{"formula": "In-Ga-Zn oxide (amorphous, 2:1:3 metal atomic ratio)", "case": "In atom (neighbours O at 2.07, 2.22, 2.24 and 2.29 Å; H at 1.78 Å; nearest metal In at 3.29 Å; 1.78 Å from the defect) at an O vacancy holding two H (charge +2; as one H on metal and a hydroxyl; the missing O was bonded to 3 In and 1 Zn; nearest metals In at 2.0 Å, Zn at 2.3 Å, In at 2.4 Å, In at 2.8 Å and Zn at 2.8 Å)", "xc": "r2SCAN ΔSCF", "remark": "not checked against measurements; a learned potential made the glass; without the cell's charged background, about 0.2 eV higher per unit of positive charge", "XPS chemical shift ΔE_b of the In 3d level relative to its mean in the defect-free film [eV]": 0.40}
{"formula": "ferroelectric LiTaO3", "sg": "R3c", "case": "interstitial Fe", "xc": "DD-RSH-CAM", "remark": "the guest may have taken a host atom's site", "Fe–O nearest-neighbour bond length for charge +5 [Å]": 1.88, "Fe–O nearest-neighbour bond length for charge +3 [Å]": 1.96, "Fe–O nearest-neighbour bond length for charge +2 [Å]": 2.07, "Fe–O nearest-neighbour bond length for charge +1 [Å]": 2.01}
{"formula": "4H-SiC", "sg": "P63mc", "case": "B on C's site next to interstitial F, 4H polytype, charge +1, Cs symmetry, atom: the defect's F, with 1 B and 1 Si as neighbours", "xc": "r2SCAN", "B-F-Si angle [degrees]": 144}
{"formula": "the reaction CH* → C* + H* on Ni-terminated δ-Ni2Si(100) (axes b < a < c) precovered with 13.4 Si per nm²", "case": "1.05 nm² cell", "xc": "harmonic transition-state theory on RPBE//rev-vdW-DF2", "remark": "the surface itself rearranges", "log10 of the reverse rate constant in s⁻¹ at 300 °C, per site at unit coverages": 1.0}
{"formula": "short-circuited WSi2(110)/wurtzite AlN(0001)/WSi2(110) capacitor", "case": "8 cation planes thick, tetragonal WSi2 strained to fit the film, abrupt single-domain model, polarized from bottom to top, with one N vacancy in the outermost layer at the bottom interface, one per 75 Å², neutral cell, planes counted from the interface that the polarization points away from", "xc": "r2SCAN+rVV10", "remark": "not checked against measurements; an electrode reconstructed", "g(E_F) for cation layer 7 [per eV per cation]": 0.0046, "g(E_F) for cation layer 8 [per eV per cation]": 0.016}
{"formula": "a shorted capacitor of polar (Pca21) Hf0.5Zr0.5O2 (001) between Mo(110) electrodes", "case": "8 cation planes thick, ordered alloy, bcc Mo strained to fit the film, abrupt single-domain model, polarization counted from cubic fluorite, with Nb in place of all the outermost cations and 1/2 O added for each outermost cation at its top interface, polarized toward the top interface", "xc": "RPBE on r2SCAN+rVV10 geometries", "remark": "not checked against measurements", "internal electric field along the film normal (positive along the polarization) [MV/cm]": 0.9}
{"formula": "the gas-phase oxidative addition Rh(acac) + H2S → RhH(acac)(SH)", "case": "acac: acetylacetonate", "xc": "transition-state theory with Eckart tunneling on r2SCAN-D4//ωB97X-D3(BJ)", "remark": "the same calculation in ωB97M-V missed its lab check on rates; in ωB97M-V at 300 °C it's limited by collisions, so only an upper bound; a ground state's spin is unsure; needs a change of spin, so may be far slower; overstated, as the saddle lies below the reactants; may be far slower at low pressure", "log10(k_∞/cm³ molecule⁻¹ s⁻¹) at 100 °C on the singlet surface": -9.4, "log10(k_∞/cm³ molecule⁻¹ s⁻¹) at 200 °C on the singlet surface": -9.3, "log10(k_∞/cm³ molecule⁻¹ s⁻¹) at 300 °C on the singlet surface": -9.3, "log10(k_∞/cm³ molecule⁻¹ s⁻¹) at 400 °C on the singlet surface": -9.3}
{"formula": "WC-type TaN", "case": "diffusion of the Pt_Ta-Va_Ta complex, path: the lowest for long-range travel within one plane", "xc": "PBEsol", "remark": "not checked against measurements", "migration energy [eV]": 3.56, "migration volume (positive if pressure raises the barrier) [Å^3]": 2.7, "rate of change of the diffusion barrier with equibiaxial tensile strain in the (001) plane [meV/%]": -168, "lower limit over orientations of the slope of hopping barrier versus tensile strain, uniaxial loading along [100] [meV/%]": -103, "(∂E_m/∂ε)_max over orientations, uniaxial stress along [100], tension positive [meV/%]": 28}
{"formula": "surface reaction H2O2(ads) → OOH(ads) + H(ads) on Ir(111) precovered with 1.9 ethylcyclopentadienyl groups per nm²", "case": "supercell area of 1.61 nm²", "xc": "harmonic transition-state theory on r2SCAN+rVV10//rev-vdW-DF2", "remark": "the same calculation in rev-vdW-DF2 missed its lab check on clean surfaces' barriers; an adsorbed state may be short-lived", "log10 of the reverse rate constant in s⁻¹ at 300 °C, per site at unit coverages": 9.1}
{"formula": "hydroxylated anatase TiO2 (001) facet with 4.7 singly coordinated OH groups per nm²", "case": "Br atom (in Br2Ti; bonded to Ti; accepting an H bond from O; one of 2 alike) of the adsorbed product of the step O-H* + O-TiBr3* → (O)2TiBr2* + HBr (earlier: TiBr4 binds at O-H and loses Br as HBr), areal coverage of 0.78 per square nanometer", "xc": "r2SCAN on r2SCAN+rVV10 geometries", "remark": "the real surface's full reconstruction is left out; the product may have lower forms", "net Bader charge of the bromine atom in the ground state [e]": -0.53, "Br Bader charge (core-hole state, incl. hole charge) [e]": 0.14, "gain in QTAIM electron population of the adsorbate due to the core hole (exaggerates the charge transfer)": 0.26}
{"formula": "orthorhombic GeSe", "case": "Sc dopant on a Ge site", "xc": "r2SCAN+rVV10 with HSE06 band edges", "remark": "less sure for a partly filled d or f shell; this method missed its lab check", "trap level E_t − E_v (1+/1−) [eV]": 1.23, "trap depth E_c − E_t (1+/1−) [eV]": 0.13}
{"formula": "the gas-phase protolysis MoO2I2 + (CH3)2NNH2 → MoO2(CH3N(CH3)NH)I + HI", "xc": "r2SCAN-D4//ωB97X-D3(BJ)", "remark": "the same calculation in ωB97M-V missed its lab check on activation energies; the saddle lies below the separated products", "enthalpy barrier at 298 K with respect to the free reactants on the singlet potential energy surface [kJ mol⁻¹]": -2.1}
{"formula": "w-AlN", "case": "Ge–Zr defect pair (Ge_Al–Zr_Al), charge -1, spin 1/2, about Cs symmetry, nucleus: Al with 4 N at 1.88 to 1.90 Å, 5.3 Å from the atom with the most spin, mean of 2 alike", "xc": "HSE06", "²⁷Al nuclear quadrupole coupling constant (NQCC) [MHz]": 1.58, "EFG asymmetry (V_xx − V_yy)/V_zz": 0.48, "net unpaired spin inside the atomic Voronoi polyhedron [electrons]": 0.003, "N_s↑ − N_s↓ in the atom's PAW sphere [electrons]": 0.001, "PAW-sphere p spin population of the atom [electrons]": 0.001}
{"formula": "beta-Si3N4", "case": "Ti–vacancy defect pair (Ti_Si–Va_N), N site with 3 Si ligands, mean bond length 1.73 Å, net spin moment 0 μB when the charge is +3 and 1 μB when it is +2, metastable geometry at charge +2", "xc": "r2SCAN", "remark": "it has rearranged away from the named sites; one charge is never the lowest (negative U); such energies were too low in their lab check", "vertical emission energy for radiative electron capture at charge state +3 [eV]": 3.45, "vertical optical transition energy for electron ionization at q = +2 [eV]": 4.75, "vertical emission energy for recombination of a valence band hole with the defect in charge state +2 [eV]": 0.24, "vertical excitation energy from the VBM to the defect level, initial charge state +3 [eV]": 1.54}
{"formula": "clean Co(0001)", "case": "surface Co atom (bonded to 9 Co, and to Si of the adsorbate; level with the adsorbate-free surface's top heavy atom) beside the adsorbed product of the step SiH3(NiPr2) → SiH3* + NiPr2*, areal coverage of 1.19 per square nanometer", "xc": "r2SCAN ΔSCF on r2SCAN+rVV10 geometries", "remark": "its lab check passed, but had no case like this; its calibration, in a metal, may not carry over; the product may have lower forms; about the mean of a spin-split line", "Co 2p3/2 core-level binding energy relative to E_F (calibrated against one experimental peak) [eV]": 778.39}
{"formula": "reaction Al(Me-amd)I2* → AlI2* + Me-amd* on Al/Cu-terminated θ-CuAl2(101)", "case": "Me-amd: N,N'-dimethylacetamidinate", "xc": "r2SCAN+rVV10//rev-vdW-DF2", "remark": "this method puts whole depositions too far uphill", "energy of reaction with all species adsorbed separately [eV]": 0.46}